Q: What does r²SCAN+rVV10 give for the (10-17) surface of NaIrSe2 in R-3m?
A: The γ_surf is 0.78 J/m^2.

Q: What does r²SCAN give for Al17P6 in P-4m2 (spin-orbit: if heavy)?
A: The ρph(300 K) along the best-conducting direction (r2SCAN, SOC-corrected where applicable) is 15.69 μΩ·cm, the resistivity along the most resistive direction divided by that along the least resistive (r²SCAN, any spin-orbit correction included) is 3062.54, the phonon contribution to the resistivity at 77 K from Ziman's formula with the r2SCAN functional and any spin-orbit coupling (SOC) correction is 2.71 μΩ·cm, the temperature coefficient of the phonon-limited resistivity at room temperature (r2SCAN, with any spin-orbit correction) is 0.389 % per K, the τ_Drude (300 K, r2SCAN, SOC-corrected where applicable) is 10.0 fs and the unscreened free-carrier plasma energy (r2SCAN meta-GGA, any SOC correction included) is 4.55 eV.

Task: estimate the Boltzmann equation in PET-MAD, on a structure that the potential relaxed and DFT didn't result for LaSiAsO6 in P312 (temperature: 300).
Answer: proportion of lattice thermal conductivity due to interband phonon tunnelling at room temperature (Boltzmann transport, machine-learned interatomic potential) 2.80 %, τ_4ph⁻¹/τ_tot⁻¹ for heat-carrying phonons at room temperature (machine-learned potential, Boltzmann equation) 3.0 %, Λ50 at room temperature (phonon BTE, MLIP) 21.7 nm, lattice thermal conductivity along the a axis at room temperature from the Boltzmann transport equation with a machine learning interatomic potential 11.97 W m⁻¹ K⁻¹, κph,b (300 K, MLIP + BTE) 11.97 W m⁻¹ K⁻¹ and κL along c at room temperature (MLIP-BTE) 8.19 W m⁻¹ K⁻¹

Task: estimate the linear response in r²SCAN result for Pd₆BH₃ in P31m, #157.
Answer: total EPC strength 0.35

Q: What does r²SCAN give for Fe₈Sn in R-3, #148?
A: The maximum local magnetic moment is 2.80 Bohr magnetons, the μ_0M_s is 2.14 T, the abs(P(EF)) is 33 % and the E(lowest non-FM order) − E(FM) is 250 meV per magnetic atom.

Q: What does r²SCAN give for Sr₃Al₂Si₃O₁₂ in Ia-3d, #230?
A: The formation enthalpy is -3.21 eV atom⁻¹.

Q: What does r²SCAN+rVV10 give for BaTe₄ in Cmmm, #65 (without spin polarization)?
A: The volumetric mass density is 5.90 g/cm3, the E_coh is 3.14 eV atom⁻¹ and the Fermi-level density of states is 0.347 per eV per atom.

Q: What does r²SCAN give for Hf₃TiSn₄O₁₂ in R-3, #148?
A: The formation enthalpy is -2.67 eV atom⁻¹.

Q: What does r²SCAN+rVV10 give for GaAsSe in R-3m?
A: The average volume per atom is 24.8 Å3/atom.

Q: What does HSE06 give for AgCoPtO₄ in Imma, #74?
A: The HSE06 maximum zone-center phonon frequency without the non-analytical term correction is 684 cm-1, the HSE06 IIR of the most intense line is 1156 km/mol per formula unit, the HSE06 total integrated infrared absorption intensity per unit volume is 43.71 km/mol per Å³, the strongest IR line intensity normalized to the sum of all IR intensities, calculated with HSE06 is 33 % and the strongest IR-active phonon frequency from the HSE06 hybrid functional is 551 cm-1.

Task: estimate the r²SCAN result for ScAlO₃ in Pna2₁, #33.
Answer: modulus of rigidity (G) 85 GPa and Young's modulus of elasticity 219 GPa
As measured, ScAlO3 (perovskite, Pnma) has a shear modulus of 140 GPa (isotropic aggregate value).

Task: estimate the Eliashberg theory (on r²SCAN's linear response, with PBEsol's spin-orbit correction) result for CaYIr₄ in P-6m2, #187.
Answer: λep⟨(ħω)²⟩ in r²SCAN, including any correction for spin–orbit coupling 117 meV² and ωln 14.4 meV

Task: estimate the r²SCAN+rVV10 result for a (101)-oriented surface of ScSbTe in P4/nmm, #129.
Answer: vacuum work function 4.91 eV

Q: What does r²SCAN give for AlTaO₄ in I4₁/a, #88?
A: The volumetric mass density is 7.86 g/cm3, the energy relative to competing phases is 58 meV per atom and the E_coh is 6.95 eV atom⁻¹.
Measurements on AlTaO4 (alumotantite, Pbcn) find a density of 7.47 g/cm³.

Q: What does r²SCAN+rVV10 give for In₄Te₂Se in Pnnm, #58?
A: The average volume per atom is 30.7 Å3/atom.

Q: What does r²SCAN+U give for B-V2O5 in C2/c (temperature: 300)?
A: The maximum directional κL at room temperature from the r2SCAN+U phonon Boltzmann transport equation is 9.12 W m⁻¹ K⁻¹, the average lattice thermal conductivity of the isotopically pure crystal at room temperature (BTE, r2SCAN+U) is 6.91 W m⁻¹ K⁻¹, the Γ_4ph/Γ_total of heat-carrying phonons at room temperature (r2SCAN+U, BTE) is 5.2 %, the mean free path at which the normalized cumulative κph reaches 0.5 at room temperature in r²SCAN+U BTE calculations is 15.5 nm, the r2SCAN+U phonon thermal conductivity in the a direction at room temperature from Boltzmann transport theory is 8.88 W m⁻¹ K⁻¹ and the lattice contribution to the thermal conductivity along b at room temperature (Peierls–Boltzmann equation, r2SCAN with a Hubbard U correction) is 6.47 W m⁻¹ K⁻¹.
In the lab, V2O5 (Pmmn) shows a thermal conductivity of 4.4 W/(m K) (298 K).

Task: estimate the r²SCAN result for a (011)-oriented surface of Zr₆S in F222, #22.
Answer: γ_surf 1.60 J/m^2

Task: estimate the Meep, on r²SCAN with the gap of HSE06 result for AlSnNbO6 in P42nm (gap: HSE06, wavelength: 193, period: 100, width: 30, height: 150).
Answer: wire-grid polarisation extinction ratio for 193 nm light 26.1 dB and wire-grid transmittance T at λ = 193 nm 28 %

Task: estimate the HSE06 result for Cu2TiSe3 in C2/m.
Answer: theoretical minimum direct energy gap 1.19 eV, theoretical Eg (with SOC) 0.94 eV, volumetric mass density 5.79 g/cm3 and energy relative to competing phases 22 meV per atom

Task: estimate the r²SCAN result for Be₄GeSiSe₄ in R3m, #160 (temperature: 300).
Answer: phonon thermal conductivity κph in the direction where it is highest, from the Boltzmann equation with r2SCAN at room temperature 56.11 W m⁻¹ K⁻¹, r2SCAN-BTE orientationally averaged lattice thermal conductivity at room temperature in the isotopically pure limit 70.69 W m⁻¹ K⁻¹, Γ_4ph/Γ_total of heat-carrying phonons at room temperature (r2SCAN, BTE) 6.4 %, phonon mean free path at which the normalized cumulative κL reaches 0.5 (BTE with r2SCAN, T = 300 K) 115.2 nm, lattice thermal conductivity along the a axis at room temperature from the Boltzmann transport equation with r2SCAN 56.11 W m⁻¹ K⁻¹ and κ_lat,b (300 K, BTE, r2SCAN) 56.11 W m⁻¹ K⁻¹

Task: estimate the r²SCAN result for GaWN₃ in Cc, #9.
Answer: volumetric mass density 5.90 g/cm3, energy relative to competing phases 228 meV per atom and E_coh 5.34 eV atom⁻¹

Q: What does r²SCAN give for MgO?
A: The total magnetic moment per atom is 0.00 Bohr magnetons per atom.

Task: estimate the r²SCAN+rVV10 result for Ni₅AlTe₂ in I4/mmm, #139.
Answer: volumetric mass density 7.45 g/cm3, energy relative to competing phases -30 meV per atom, E_coh 4.51 eV atom⁻¹ and Fermi-level density of states 0.36 per eV per atom

Q: What does r²SCAN give for the (10-3) surface of Li8Al16Nb5V3N32 in P1 (remark: may be polar)?
A: The γ_surf is 1.87 J/m^2.

Q: What does HSE06 give for CaPb4Te5 in C2/m?
A: The theoretical band gap is 1.55 eV.

Q: What does HSE06 give for C₂H₄B₇N₇ in Pm, #6?
A: The theoretical minimum direct energy gap is 5.84 eV.

Task: estimate the r²SCAN result for Sm₆OsO₁₂ in R-3, #148 (remark: 4f moments left out; the magnetic order is undecided).
Answer: total magnetic moment per atom 0.11 Bohr magnetons per atom

Q: What does derived from AMSET without the carriers' screening of phonons (r²SCAN's bands fitted to HSE06's, with spin-orbit coupling), and from the phonons' Boltzmann equation (r²SCAN+rVV10) give for AgAuGaAlTe₄ in I-4, #82 (temperature: 600, bands: hse06, carriers: holes, doping: 19)?
A: The dimensionless figure of merit at 600 K, optimized over hole concentration, with the phonon thermal conductivity scaled from 300 K is 1.31.

Q: What does r²SCAN+rVV10 give for PbTe₂ in I4/mcm, #140?
A: The modulus of rigidity (G) is 18 GPa and the Young's modulus of elasticity is 46 GPa.

Q: What does r²SCAN give for half-Heusler LiInSi?
A: The total magnetic moment per atom is 0.00 Bohr magnetons per atom.

Q: What does r²SCAN give for SrMg₂P₂ in P-3m1, #164?
A: The average volume per atom is 23.1 Å3/atom.

Q: What does r²SCAN give for Au₄Be₃ in Im-3m, #229?
A: The formation enthalpy is -0.10 eV atom⁻¹.